Relaxed structures from a DFT study of interstitial Zn in SiC (P63mc); 4H polytype, neutral

They can include metastable forms, forms that only their symmetry keeps from distorting, and reference structures, such as a clean host or a free molecule. Many lattices were held, and may come from another functional.

A supercell with the defect (36 C, 36 Si and 1 Zn atoms), relaxed in r2SCAN:
73
Lattice="9.228 0 0 4.614 7.9917 0 0 0 10.0714" pbc="T T T"
Si 4.614 2.651 0.004
Si 7.693 2.651 0.004
Si 6.153 5.309 0.002
Si 9.286 5.349 0.047
Si 12.248 5.349 0.047
Si 10.767 3.57 0.519
C 3.068 0.022 1.873
C 6.153 0.022 1.875
C 9.238 0.022 1.873
C 4.608 2.682 1.89
C 7.699 2.681 1.89
C 6.153 5.332 1.887
C 3.111 5.377 1.949
C 9.195 5.376 1.948
C 10.767 2.692 2.079
Si 3.084 1.78 2.53
Si 6.153 1.793 2.509
Si 9.223 1.781 2.53
Si 4.622 4.464 2.531
Si 7.684 4.464 2.531
Si 6.153 7.111 2.503
Si 9.219 7.138 2.516
Si 12.315 7.138 2.516
Si 10.767 4.541 2.615
C 3.089 1.769 4.422
C 6.154 1.785 4.399
C 9.217 1.769 4.422
C 4.615 4.443 4.425
C 7.691 4.443 4.424
C 6.153 7.102 4.399
C 9.245 7.113 4.397
C 12.291 7.112 4.396
C 10.767 4.46 4.481
Si 6.154 0.013 5.025
Si 1.539 2.652 5.022
Si 4.622 2.665 5.028
Si 7.685 2.665 5.028
Si 6.153 5.33 5.044
Si 9.226 5.345 5.041
Si 12.309 5.345 5.04
Si 7.711 7.976 5
Si 13.824 7.976 4.999
C 6.153 0.008 6.906
C 1.539 2.623 6.91
C 4.625 2.656 6.912
C 7.681 2.657 6.912
C 6.153 5.32 6.938
C 9.235 5.333 6.917
C 12.299 5.333 6.917
C 7.744 7.929 6.862
C 13.79 7.929 6.862
Si 1.539 0.618 7.431
Si 4.615 0.879 7.545
Si 7.692 0.879 7.545
Si 3.12 3.577 7.5
Si 9.187 3.577 7.5
Si 6.153 3.542 7.563
Si 4.6 6.183 7.58
Si 7.706 6.183 7.58
Si 10.767 6.232 7.551
Zn 1.54 2.28 8.944
C 1.539 0.456 9.277
C 4.597 0.884 9.437
C 7.709 0.884 9.437
C 3.121 3.566 9.421
C 9.185 3.568 9.422
C 10.767 6.278 9.419
C 6.153 3.529 9.451
C 4.575 6.151 9.466
C 7.731 6.151 9.466
Si 6.153 0.026 10.058
Si 4.604 7.922 10.055
Si 7.702 7.922 10.055

A supercell with the defect (128 C, 128 Si and 1 Zn atoms), relaxed in r2SCAN:
257
Lattice="12.304 0 0 6.152 10.6556 0 0 0 20.1428" pbc="T T T"
Si 1.537 2.661 -0.002
Si 3.076 5.326 0
Si 6.153 5.326 0.001
Si 9.226 5.326 0.001
Si 12.302 5.326 0
Si 7.689 7.988 -0.002
C 1.538 2.655 1.885
C 4.615 2.658 1.885
C 7.69 2.659 1.885
C 10.765 2.658 1.885
C 3.075 5.32 1.887
C 6.153 5.321 1.888
C 9.227 5.321 1.888
C 12.305 5.32 1.887
C 4.614 7.982 1.881
C 7.69 7.981 1.884
C 10.766 7.982 1.88
C 13.842 7.988 1.882
C 6.15 10.646 1.882
C 9.23 10.646 1.882
C 12.307 10.652 1.877
C 15.378 10.652 1.877
Si 3.079 1.768 2.507
Si 6.155 1.769 2.51
Si 9.227 1.769 2.511
Si 12.303 1.768 2.507
Si 4.616 4.434 2.514
Si 7.691 4.434 2.518
Si 10.766 4.434 2.514
Si 13.843 4.43 2.513
Si 6.152 7.096 2.515
Si 9.23 7.096 2.515
Si 12.307 7.098 2.509
Si 15.379 7.098 2.509
Si 7.691 9.756 2.504
Si 10.775 9.756 2.5
Si 13.843 9.764 2.508
Si 16.911 9.756 2.501
C 3.083 1.758 4.402
C 6.157 1.767 4.403
C 9.227 1.767 4.403
C 12.302 1.758 4.402
C 4.616 4.431 4.407
C 7.692 4.433 4.413
C 10.769 4.432 4.407
C 13.844 4.42 4.41
C 6.152 7.094 4.409
C 9.232 7.094 4.409
C 12.311 7.094 4.398
C 15.377 7.095 4.398
C 10.786 9.747 4.384
C 16.903 9.747 4.384
C 7.692 9.751 4.394
C 13.844 9.763 4.399
Si 1.539 2.635 5.017
Si 4.621 2.652 5.018
Si 7.691 2.655 5.032
Si 10.762 2.652 5.018
Si 3.076 5.323 5.019
Si 6.152 5.318 5.037
Si 9.231 5.318 5.037
Si 12.307 5.323 5.019
Si 4.608 7.976 5.026
Si 7.691 7.977 5.032
Si 10.775 7.975 5.026
Si 13.843 7.989 5.022
Si 9.252 10.622 4.986
Si 12.309 10.645 5.025
Si 15.378 10.645 5.025
Si 18.435 10.623 4.986
C 1.539 2.624 6.907
C 4.624 2.649 6.905
C 7.69 2.653 6.919
C 10.757 2.65 6.905
C 6.148 5.315 6.926
C 9.233 5.315 6.925
C 12.31 5.335 6.904
C 15.376 5.335 6.904
C 4.599 7.966 6.913
C 7.691 7.971 6.922
C 10.783 7.965 6.912
C 13.843 7.996 6.902
C 9.284 10.584 6.851
C 12.307 10.647 6.914
C 15.379 10.647 6.914
C 18.403 10.585 6.851
Si 1.539 0.61 7.426
Si 4.615 0.87 7.541
Si 10.765 0.87 7.542
Si 3.122 3.58 7.498
Si 12.256 3.58 7.498
Si 13.842 6.233 7.546
Si 7.69 0.877 7.552
Si 6.157 3.539 7.556
Si 9.222 3.539 7.556
Si 4.609 6.204 7.566
Si 7.689 6.195 7.56
Si 10.77 6.204 7.566
Si 6.13 8.827 7.555
Si 9.249 8.827 7.555
Si 12.306 8.871 7.551
Si 15.377 8.872 7.552
Zn 1.533 2.28 8.952
C 1.538 0.449 9.273
C 4.596 0.876 9.437
C 7.688 0.883 9.445
C 10.78 0.875 9.437
C 6.146 3.537 9.449
C 9.229 3.537 9.448
C 3.124 3.586 9.422
C 12.25 3.585 9.424
C 7.688 6.188 9.45
C 13.842 6.287 9.418
C 6.114 8.804 9.446
C 9.263 8.805 9.447
C 12.298 8.885 9.447
C 15.382 8.885 9.447
C 4.598 6.2 9.458
C 10.779 6.199 9.457
Si 6.146 0.001 10.07
Si 9.234 0.001 10.07
Si 10.763 2.65 10.078
Si 4.613 2.651 10.078
Si 7.689 2.66 10.074
Si 6.14 5.318 10.077
Si 9.238 5.318 10.077
Si 12.35 5.374 10.121
Si 15.333 5.373 10.119
Si 7.689 7.965 10.066
Si 10.783 7.963 10.079
Si 13.841 8.024 10.074
Si 16.9 7.963 10.08
Si 6.14 10.575 10.053
Si 9.239 10.578 10.053
Si 13.838 3.589 10.592
C 0.007 0.01 11.947
C 3.069 0.01 11.946
C 6.148 0.014 11.958
C 9.231 0.014 11.959
C 4.605 2.679 11.965
C 7.689 2.671 11.961
C 10.773 2.678 11.965
C 6.155 5.333 11.964
C 9.225 5.333 11.964
C 3.111 5.384 12.025
C 12.265 5.384 12.029
C 7.69 7.995 11.957
C 10.763 8.01 11.966
C 13.842 8.01 11.971
C 16.92 8.011 11.966
C 13.839 2.693 12.149
Si 3.081 1.779 12.611
Si 6.15 1.789 12.593
Si 9.23 1.788 12.593
Si 12.298 1.778 12.613
Si 7.69 4.449 12.591
Si 4.621 4.464 12.613
Si 10.759 4.464 12.614
Si 6.151 7.112 12.591
Si 9.23 7.112 12.591
Si 12.291 7.142 12.622
Si 15.395 7.144 12.622
Si 7.69 9.775 12.585
Si 10.76 9.784 12.588
Si 13.843 9.786 12.593
Si 16.925 9.784 12.587
Si 13.841 4.547 12.697
C 3.084 1.783 14.503
C 6.153 1.789 14.487
C 9.23 1.789 14.487
C 12.299 1.784 14.504
C 4.615 4.45 14.504
C 10.768 4.45 14.505
C 7.692 4.451 14.486
C 6.153 7.114 14.487
C 9.231 7.114 14.487
C 12.306 7.131 14.51
C 15.382 7.13 14.511
C 7.692 9.778 14.484
C 10.765 9.782 14.484
C 13.844 9.786 14.488
C 16.923 9.782 14.484
C 13.844 4.484 14.562
Si 3.076 0.009 15.114
Si 6.151 0.012 15.108
Si 9.231 0.012 15.108
Si 12.306 0.009 15.114
Si 4.616 2.673 15.12
Si 7.691 2.674 15.108
Si 10.765 2.673 15.12
Si 13.843 2.68 15.117
Si 6.154 5.337 15.114
Si 9.228 5.337 15.114
Si 12.297 5.353 15.14
Si 15.389 5.354 15.14
Si 7.691 8.001 15.107
Si 10.763 8.008 15.115
Si 13.843 8.013 15.125
Si 16.923 8.008 15.115
C 0.002 0.004 17.001
C 3.075 0.004 17.001
C 6.151 0.006 16.996
C 9.23 0.006 16.996
C 4.615 2.67 17.005
C 7.69 2.67 16.996
C 10.765 2.67 17.005
C 13.842 2.67 17.005
C 3.083 5.34 17.019
C 6.154 5.334 17.001
C 9.226 5.334 17.001
C 12.298 5.34 17.019
C 4.618 8 17.002
C 7.69 7.997 16.997
C 10.763 8 17.002
C 13.842 8.002 17.008
Si 1.537 0.892 17.629
Si 4.613 0.892 17.627
Si 7.689 0.893 17.623
Si 10.766 0.892 17.627
Si 3.076 3.557 17.632
Si 6.152 3.556 17.628
Si 9.226 3.556 17.629
Si 12.302 3.557 17.632
Si 4.619 6.223 17.635
Si 7.689 6.22 17.628
Si 10.76 6.223 17.635
Si 13.841 6.223 17.636
Si 6.154 8.884 17.629
Si 9.225 8.884 17.628
Si 12.301 8.886 17.629
Si 15.382 8.886 17.629
C 1.536 0.885 19.521
C 4.612 0.886 19.519
C 7.688 0.887 19.515
C 10.764 0.886 19.519
C 3.074 3.549 19.524
C 12.302 3.549 19.524
C 6.151 3.55 19.521
C 9.225 3.55 19.521
C 4.615 6.214 19.525
C 7.688 6.213 19.521
C 10.761 6.214 19.525
C 13.84 6.215 19.526
C 6.152 8.877 19.52
C 9.225 8.877 19.52
C 12.301 8.878 19.52
C 15.38 8.878 19.52
Si 6.152 0 20.136
Si 9.226 -0.001 20.136
Si 4.614 2.662 20.14
Si 7.689 2.663 20.14
Si 10.764 2.662 20.14
Si 4.615 7.989 20.14
Si 10.764 7.989 20.14
Si 13.841 7.992 20.14
Si 6.151 10.653 20.139
Si 9.227 10.653 20.138

A supercell with the defect (36 C, 36 Si and 1 Zn atoms), relaxed in HSE06 with r2SCAN's correction to the forces for the k-mesh:
73
Lattice="9.2062 0 0 4.6031 7.9728 0 0 0 10.0483" pbc="T T T"
Si 4.598 2.64 0.005
Si 7.672 2.639 0.005
Si 6.134 5.29 0.003
Si 9.257 5.332 0.047
Si 12.217 5.333 0.047
Si 10.737 3.566 0.524
C 0.01 0.018 1.869
C 3.059 0.018 1.869
C 6.137 0.018 1.872
C 4.596 2.671 1.887
C 7.679 2.67 1.887
C 6.138 5.314 1.884
C 3.101 5.357 1.945
C 9.174 5.357 1.945
C 10.741 2.686 2.079
Si 3.078 1.775 2.526
Si 6.14 1.786 2.505
Si 9.202 1.775 2.526
Si 4.613 4.451 2.527
Si 7.668 4.451 2.527
Si 6.14 7.091 2.498
Si 9.199 7.118 2.51
Si 12.287 7.119 2.51
Si 10.744 4.531 2.622
C 3.087 1.766 4.413
C 6.144 1.782 4.391
C 9.201 1.767 4.413
C 4.61 4.434 4.416
C 7.678 4.435 4.416
C 6.144 7.087 4.39
C 9.229 7.097 4.386
C 12.266 7.096 4.385
C 10.747 4.451 4.48
Si 6.141 0.012 5.014
Si 1.538 2.643 5.013
Si 4.613 2.657 5.018
Si 7.669 2.658 5.018
Si 6.141 5.316 5.034
Si 9.205 5.332 5.033
Si 12.283 5.332 5.032
Si 7.696 7.955 4.986
Si 13.792 7.956 4.986
C 7.729 7.904 6.844
C 13.754 7.904 6.844
C 6.139 0.004 6.891
C 1.536 2.605 6.898
C 4.614 2.646 6.898
C 7.663 2.646 6.899
C 6.138 5.304 6.923
C 9.213 5.315 6.904
C 12.27 5.315 6.904
Si 1.532 0.608 7.405
Si 4.601 0.871 7.529
Si 7.671 0.871 7.529
Si 6.136 3.528 7.548
Si 3.107 3.56 7.486
Si 9.165 3.56 7.486
Si 10.739 6.211 7.535
Si 4.587 6.162 7.565
Si 7.685 6.162 7.565
Zn 1.537 2.258 8.939
C 1.528 0.429 9.246
C 4.578 0.873 9.416
C 7.684 0.873 9.417
C 3.102 3.549 9.404
C 6.132 3.511 9.431
C 9.161 3.548 9.405
C 4.557 6.124 9.446
C 7.706 6.125 9.446
C 10.735 6.254 9.399
Si 6.134 0.021 10.035
Si 4.588 7.894 10.032
Si 7.68 7.894 10.032

A supercell with the defect (36 C, 36 Si and 1 Zn atoms), relaxed in PBEsol with r2SCAN's correction to the forces for the k-mesh:
73
Lattice="9.2371 0 0 4.6185 7.9995 0 0 0 10.0796" pbc="T T T"
Si 4.613 2.648 0.006
Si 7.696 2.648 0.006
Si 6.154 5.308 0.004
Si 9.281 5.352 0.043
Si 12.264 5.351 0.044
Si 10.772 3.577 0.528
C 0.009 0.017 1.875
C 3.07 0.017 1.875
C 6.158 0.016 1.877
C 4.613 2.679 1.893
C 7.705 2.678 1.893
C 6.158 5.331 1.89
C 3.109 5.371 1.948
C 9.207 5.37 1.947
C 10.777 2.694 2.092
Si 3.09 1.779 2.534
Si 6.162 1.791 2.512
Si 9.232 1.779 2.535
Si 4.628 4.464 2.535
Si 7.694 4.464 2.534
Si 6.161 7.114 2.506
Si 9.231 7.14 2.516
Si 12.328 7.141 2.516
Si 10.78 4.544 2.637
C 3.099 1.772 4.427
C 6.166 1.788 4.404
C 9.231 1.773 4.428
C 4.626 4.449 4.429
C 7.705 4.45 4.429
C 6.165 7.111 4.403
C 9.262 7.12 4.398
C 12.307 7.119 4.398
C 10.783 4.466 4.499
Si 6.163 0.013 5.03
Si 1.543 2.652 5.028
Si 4.63 2.667 5.034
Si 7.694 2.668 5.034
Si 6.162 5.335 5.049
Si 3.089 5.351 5.049
Si 9.235 5.351 5.049
Si 7.722 7.983 5.001
Si 13.838 7.983 5.001
C 6.159 0.003 6.913
C 1.541 2.613 6.919
C 4.63 2.654 6.919
C 7.688 2.655 6.92
C 6.159 5.323 6.944
C 9.243 5.334 6.927
C 12.312 5.334 6.927
C 7.757 7.932 6.865
C 13.798 7.932 6.865
Si 1.538 0.615 7.425
Si 3.118 3.571 7.508
Si 9.195 3.571 7.509
Si 4.617 0.874 7.553
Si 7.696 0.874 7.553
Si 6.156 3.541 7.571
Si 4.604 6.185 7.589
Si 7.708 6.185 7.588
Si 10.775 6.231 7.559
Zn 1.541 2.271 8.964
C 1.532 0.438 9.276
C 4.594 0.875 9.446
C 7.708 0.875 9.447
C 3.111 3.559 9.432
C 9.191 3.56 9.433
C 10.77 6.27 9.43
C 6.151 3.523 9.461
C 4.575 6.147 9.475
C 7.727 6.148 9.475
Si 6.154 0.019 10.068
Si 4.602 7.924 10.065
Si 7.707 7.924 10.065
